First-principles data

beta-Al2TiO5 [Cmcm] | r²SCAN | dω/dP of the highest-frequency phonon: 5.0 cm-1/GPa | mode Grüneisen parameter γ of the highest optical phonon: 1.13 | smallest Gruneisen parameter of phonon modes at 50 cm-1 and above: -1.48 | elastic bulk modulus: 200 GPa
DyCoIn5 [P4/mmm] | r²SCAN | dω/dP of the highest-frequency phonon: 5.6 cm-1/GPa | mode Grüneisen parameter γ of the highest optical phonon: 2.19 | smallest Gruneisen parameter of phonon modes at 50 cm-1 and above: 1.2 | elastic bulk modulus: 78 GPa
Ba6Mg7F26 [Immm] | r²SCAN | dω/dP of the highest-frequency phonon: 5.2 cm-1/GPa | mode Grüneisen parameter γ of the highest optical phonon: 0.68 | smallest Gruneisen parameter of phonon modes at 50 cm-1 and above: 0.51 | elastic bulk modulus: 72 GPa
skutterudite IrSb$_3$ | r²SCAN | dω/dP of the highest-frequency phonon: 3.9 cm-1/GPa | mode Grüneisen parameter γ of the highest optical phonon: 2.03 | smallest Gruneisen parameter of phonon modes at 50 cm-1 and above: -0.1 | elastic bulk modulus: 108 GPa [experimental value: bulk modulus 105 GPa (skutterudite)]
ThCr2Si2-type Co$_2$LaP$_2$ | r²SCAN | dω/dP of the highest-frequency phonon: 3.8 cm-1/GPa | mode Grüneisen parameter γ of the highest optical phonon: 1.20 | smallest Gruneisen parameter of phonon modes at 50 cm-1 and above: 0.9 | elastic bulk modulus: 120 GPa
Mg3HgO4 [Cmmm] | r²SCAN | dω/dP of the highest-frequency phonon: 5.0 cm-1/GPa | mode Grüneisen parameter γ of the highest optical phonon: 1.33 | smallest Gruneisen parameter of phonon modes at 50 cm-1 and above: 1.12 | elastic bulk modulus: 154 GPa
SnSe$_2$O$_6$ [Pa$\bar{3}$, no. 205] | r²SCAN | dω/dP of the highest-frequency phonon: 1.4 cm-1/GPa | mode Grüneisen parameter γ of the highest optical phonon: 0.07 | smallest Gruneisen parameter of phonon modes at 50 cm-1 and above: -0.6 | elastic bulk modulus: 41 GPa
Ti4TaN4 [I4/m] | r²SCAN | dω/dP of the highest-frequency phonon: 3.8 cm-1/GPa | mode Grüneisen parameter γ of the highest optical phonon: 1.62 | smallest Gruneisen parameter of phonon modes at 50 cm-1 and above: 0.52 | elastic bulk modulus: 268 GPa
V$_3$B$_2$ [P4/mbm, no. 127] | r²SCAN | dω/dP of the highest-frequency phonon: 3.9 cm-1/GPa | mode Grüneisen parameter γ of the highest optical phonon: 1.36 | smallest Gruneisen parameter of phonon modes at 50 cm-1 and above: 0.97 | elastic bulk modulus: 269 GPa
AlZn$_2$AgS$_4$ [I$\bar{4}$2m, no. 121] | r²SCAN | dω/dP of the highest-frequency phonon: 8.1 cm-1/GPa | mode Grüneisen parameter γ of the highest optical phonon: 1.37 | smallest Gruneisen parameter of phonon modes at 50 cm-1 and above: -1.4 | elastic bulk modulus: 76 GPa
Ta$_4$Sr$_3$O$_{12}$F$_2$ [R$\bar{3}$m, no. 166] | r²SCAN | dω/dP of the highest-frequency phonon: 6.2 cm-1/GPa | mode Grüneisen parameter γ of the highest optical phonon: 1.02 | smallest Gruneisen parameter of phonon modes at 50 cm-1 and above: -0.29 | elastic bulk modulus: 145 GPa
Sc2Ti2O7 [C2/m] | r²SCAN | dω/dP of the highest-frequency phonon: 6.3 cm-1/GPa | mode Grüneisen parameter γ of the highest optical phonon: 1.01 | smallest Gruneisen parameter of phonon modes at 50 cm-1 and above: -4.2 | elastic bulk modulus: 143 GPa
MnBa$_2$B$_6$O$_{12}$ [R$\bar{3}$, no. 148] | r2SCAN+U | dω/dP of the highest-frequency phonon: 5.1 cm-1/GPa | mode Grüneisen parameter γ of the highest optical phonon: 0.19 | smallest Gruneisen parameter of phonon modes at 50 cm-1 and above: -0.18 | elastic bulk modulus: 59 GPa
Al$_8$Mo$_3$ [C2/m, no. 12] | r²SCAN | dω/dP of the highest-frequency phonon: 3.4 cm-1/GPa | mode Grüneisen parameter γ of the highest optical phonon: 1.22 | smallest Gruneisen parameter of phonon modes at 50 cm-1 and above: 1.22 | elastic bulk modulus: 153 GPa
Mo$_2$ZrO$_8$ [C2/c, no. 15] | r²SCAN | dω/dP of the highest-frequency phonon: -0.5 cm-1/GPa | mode Grüneisen parameter γ of the highest optical phonon: -0.04 | elastic bulk modulus: 95 GPa [experimental value: Mo2ZrO8 (α, P-31c): bulk modulus 17 GPa]
AgCu2PS4 [Pmn21] | r²SCAN | dω/dP of the highest-frequency phonon: 7.3 cm-1/GPa | mode Grüneisen parameter γ of the highest optical phonon: 1.13 | smallest Gruneisen parameter of phonon modes at 50 cm-1 and above: -0.2 | elastic bulk modulus: 77 GPa
ZrS$_3$ [P2$_1$/m, no. 11] | r2SCAN+rVV10 | dω/dP of the highest-frequency phonon: -0.2 cm-1/GPa | mode Grüneisen parameter γ of the highest optical phonon: -0.01 | smallest Gruneisen parameter of phonon modes at 50 cm-1 and above: -0.05 | elastic bulk modulus: 38 GPa
Ni$_9$Mg$_2$La [R$\bar{3}$m, no. 166] | r²SCAN | dω/dP of the highest-frequency phonon: 5.6 cm-1/GPa | mode Grüneisen parameter γ of the highest optical phonon: 2.41 | smallest Gruneisen parameter of phonon modes at 50 cm-1 and above: 0.0 | elastic bulk modulus: 140 GPa
luzonite (Cu$_3$AsS$_4$) | r²SCAN | dω/dP of the highest-frequency phonon: 7.4 cm-1/GPa | mode Grüneisen parameter γ of the highest optical phonon: 1.83 | smallest Gruneisen parameter of phonon modes at 50 cm-1 and above: -0.7 | elastic bulk modulus: 82 GPa
Cu2ZnO4 [Fd-3m] | r²SCAN | dω/dP of the highest-frequency phonon: 5.2 cm-1/GPa | mode Grüneisen parameter γ of the highest optical phonon: 1.47 | smallest Gruneisen parameter of phonon modes at 50 cm-1 and above: 0.01 | elastic bulk modulus: 185 GPa
monoclinic potassium tetrabromozincate (K$_{2}$ZnBr$_{4}$) [P2$_{1}$, #4] | r2SCAN+rVV10 | dω/dP of the highest-frequency phonon: 8.7 cm-1/GPa | mode Grüneisen parameter γ of the highest optical phonon: 0.55 | smallest Gruneisen parameter of phonon modes at 50 cm-1 and above: 0.2 | elastic bulk modulus: 14 GPa
TiHf$_2$N [Immm, no. 71] | r²SCAN | dω/dP of the highest-frequency phonon: 6.0 cm-1/GPa | mode Grüneisen parameter γ of the highest optical phonon: 1.56 | smallest Gruneisen parameter of phonon modes at 50 cm-1 and above: 0.48 | elastic bulk modulus: 165 GPa
IrZr [Cmcm, no. 63] | r²SCAN | dω/dP of the highest-frequency phonon: 1.9 cm-1/GPa | mode Grüneisen parameter γ of the highest optical phonon: 1.56 | smallest Gruneisen parameter of phonon modes at 50 cm-1 and above: 1.0 | elastic bulk modulus: 200 GPa
Cu$_2$Mg$_2$Ba$_3$Sb$_4$ [P$\bar{3}$m1, no. 164] | r2SCAN+rVV10 | dω/dP of the highest-frequency phonon: 5.2 cm-1/GPa | mode Grüneisen parameter γ of the highest optical phonon: 0.93 | smallest Gruneisen parameter of phonon modes at 50 cm-1 and above: 0.4 | elastic bulk modulus: 46 GPa
Pd4S [P-421c] | r²SCAN | dω/dP of the highest-frequency phonon: 3.0 cm-1/GPa | mode Grüneisen parameter γ of the highest optical phonon: 1.50 | smallest Gruneisen parameter of phonon modes at 50 cm-1 and above: 1.5 | elastic bulk modulus: 156 GPa
tetragonal LaOF | r²SCAN | dω/dP of the highest-frequency phonon: 4.1 cm-1/GPa | mode Grüneisen parameter γ of the highest optical phonon: 0.95 | smallest Gruneisen parameter of phonon modes at 50 cm-1 and above: 0.95 | elastic bulk modulus: 114 GPa
antiperovskite AlGd$_3$C | r²SCAN (remark: In frozen waves, with the same functional and other k-points, the mode nearest to the one at 255 cm⁻¹ lies at 270, so that frequency is doubtful) | dω/dP of the highest-frequency phonon: 4.7 cm-1/GPa | mode Grüneisen parameter γ of the highest optical phonon: 1.38 | smallest Gruneisen parameter of phonon modes at 50 cm-1 and above: -1.0 | elastic bulk modulus: 75 GPa
InYO$_3$ [Pnma, no. 62] | r²SCAN | dω/dP of the highest-frequency phonon: 4.2 cm-1/GPa | mode Grüneisen parameter γ of the highest optical phonon: 1.06 | elastic bulk modulus: 159 GPa
Hg$_3$MgS$_4$ [P$\bar{4}$3m, no. 215] | r2SCAN+rVV10 | dω/dP of the highest-frequency phonon: 10.8 cm-1/GPa | mode Grüneisen parameter γ of the highest optical phonon: 1.96 | smallest Gruneisen parameter of phonon modes at 50 cm-1 and above: 1.37 | elastic bulk modulus: 62 GPa
Mg3P2 [Ia-3] | r²SCAN | dω/dP of the highest-frequency phonon: 8.5 cm-1/GPa | mode Grüneisen parameter γ of the highest optical phonon: 1.36 | smallest Gruneisen parameter of phonon modes at 50 cm-1 and above: -1.1 | elastic bulk modulus: 62 GPa
LaNi2Al5 [Immm] | r²SCAN | dω/dP of the highest-frequency phonon: 5.0 cm-1/GPa | mode Grüneisen parameter γ of the highest optical phonon: 1.13 | smallest Gruneisen parameter of phonon modes at 50 cm-1 and above: 0.77 | elastic bulk modulus: 101 GPa
Dy2O2Te [I4/mmm] | r²SCAN | dω/dP of the highest-frequency phonon: 5.7 cm-1/GPa | mode Grüneisen parameter γ of the highest optical phonon: 0.95 | smallest Gruneisen parameter of phonon modes at 50 cm-1 and above: 0.75 | elastic bulk modulus: 87 GPa